[RPBE] Ni-doped Σ3 (112)[1-10] symmetric tilt grain boundary of fcc Cu, solute coverage 1.6 atoms/nm² (remark: the same calculation in r2SCAN missed its lab check; the solute's site lies off the boundary plane): segregation energy at the most stable site, relative to the most stable site in bulk Cu (negative = bound) = -0.02 eV